Simulation summary

3C-silicon carbide in F-43m, cubic, (Va_Si + O_C) complex, 3C polytype, charge 0, spin 1, about C3v symmetry, nucleus: C with 4 Si at 1.88 to 1.91 Å, 2.98 Å from the atom with the most spin, mean of 6 alike | HSE06 hybrid DFT | ¹³C hyperfine tensor eigenvalue with the smallest absolute value: 4.82 MHz | middle principal component of the carbon-13 HFC tensor (ordered by magnitude): 4.86 MHz | largest-magnitude principal value of the ¹³C hyperfine tensor: 9.96 MHz | core-polarization contribution to the ¹³C isotropic hyperfine coupling constant: -1.65 MHz